{"compound": "rock-salt LaN", "space_group": "Fm-3m", "system": "(100) surface", "method": "r2SCAN+rVV10", "surface energy [J m-2]": 0.8}
{"compound": "tetragonal Sn9P8S", "space_group": "I4/mmm", "system": "(112) facet", "method": "PBEsol", "surface energy [J m-2]": 0.6}
{"compound": "tetragonal PrPd2Ag7 intermetallic", "space_group": "P4/mmm", "system": "(115) facet", "method": "r²SCAN", "surface energy [J m-2]": 1.0}
{"compound": "rhombohedral nickel manganese fluoride (NiMnF6)", "space_group": "R-3", "system": "(01-12) facet", "method": "r2SCAN+U", "surface energy [J m-2]": 0.5}
{"compound": "WNiIr2", "space_group": "Cmcm", "system": "(010) surface, no spin", "method": "PBEsol", "surface energy [J m-2]": 2.6}
{"compound": "alpha-MgH2", "space_group": "P42/mnm", "system": "(101) surface", "method": "r²SCAN", "surface energy [J m-2]": 0.7}
{"compound": "hexagonal ScCuCd intermetallic", "space_group": "P-62m", "system": "(11-21) facet", "method": "PBEsol", "surface energy [J m-2]": 1.3}
{"compound": "cubic uranium rhenium carbide (URe3C)", "space_group": "Pm-3m", "system": "(221) facet", "method": "r²SCAN", "surface energy [J m-2]": 2.9}
{"compound": "cubic AlNb12Ge2Sb", "space_group": "Fm-3", "system": "(111) facet, alternative slab cut", "method": "PBEsol", "surface energy [J m-2]": 2.0}
{"compound": "Ruddlesden–Popper NiK2F4", "system": "(001) facet", "method": "r2SCAN+U", "surface energy [J m-2]": 0.2}
{"compound": "orthorhombic lanthanum copper germanide (LaCuGe2)", "space_group": "Cmcm", "system": "(001) facet", "method": "r²SCAN", "surface energy [J m-2]": 1.0}
{"compound": "tetragonal thorium palladium silicide (ThPd2Si2)", "space_group": "I4/mmm", "system": "(103) facet", "method": "PBEsol", "surface energy [J m-2]": 1.6}
{"compound": "rhombohedral yttrium tin phosphide (YSnP2)", "space_group": "R-3m", "system": "(0001) facet", "method": "r²SCAN", "surface energy [J m-2]": 0.3}